First-principles data

Crystal & Symmetry & Theory & Height of the branch point above the valence-band top [eV] \\
\hline
Ra2PbO4 & I4/mmm & an estimate of the branch point (r²SCAN) & 2.28 \\